DFT results

Ti2Fe (space group I4/mmm), (110) surface, 8.3 Å film
functional: HSE12
calculated band gap: 0.0 eV

(1 0 0) NbTl2CsTe4 surface (space group #121), 12.3-Å-thick slab
functional: HSE
calculated band gap: 1.8 eV

Ti2NbC2N (space group I4mm), (100) surface, 9.2 Å film
functional: r2SCAN+rVV10
calculated band gap: 0.0 eV

Ca3Mg2Ag (space group P4/mmm), (110) surface, 5.2 Å film
functional: HSE
calculated band gap: 0.0 eV

InAg4Au (space group #65)
functional: HSE12
calculated band gap: 0.0 eV

Al2Ga3P5 (space group Imm2)
functional: DD-r2SCANH
calculated band gap: 2.5 eV

Na2KAsO4 (space group #121)
functional: HSE
calculated band gap: 5.5 eV

TaWMoSi6 (space group I4mm)
functional: rev-vdW-DF2
calculated band gap: 0.0 eV